* MgZn4Se5 (#82): HSE06 theoretical smallest valence-to-conduction band gap at the same k-point 2.579 eV
* MgY6Ru5 (Immm), (001) surface, 21.6 Å film: rev-vdW-DF2 (remark: doubtful: it includes the strain energy of another functional's geometry) surface energy 1.73 J/m2
* Sn2ZnO3 (#31): AK13 strong-absorption edge at α = 10 × 10⁴ cm⁻¹ 2.582 eV, R(589 nm) 17.82 %, optical constant n at 589 nm 2.461, Im(ñ) at 589 nm 0.000, optical constant n at 193 nm 1.721, Im(ñ) at 193 nm 0.891
* HfZrTiTe6 (Cm), sheet, 2 layers: r2SCAN+rVV10 WF 4.99 eV
* LaCoPoO6 (#149), neutral He(i), 27-atom cell, from the pure elements: MS-PBEl (remark: doubtful: it includes the strain energy of another functional's geometry) defect formation energy 0.82 eV
* Y3MnAl3Si2 (P-62m): PET-OMat-S (machine-learned potential) (remark: not the ground state) atomic volume 19.3 Å3/atom
* WIrRhAl (#139): HSE06 heat of formation -0.77 eV atom⁻¹
* CsCeS2 (R-3m): GGA-PBEsol net magnetization 0.25 μB/atom